First-principles data

- HfZrGe2O8 (Cm): PBEsol formation energy -2.6 eV/atom
- La5ScIn2N2 (I4/mmm): PBEsol formation energy -0.9 eV/atom
- trigonal BaOs$_{2}$O$_{6}$ (P$\bar{3}$1m): r2SCAN formation energy -1.6 eV/atom
- tetragonal CsCuI$_{2}$ (P4/nmm): r2SCAN+D4 formation energy -1.1 eV/atom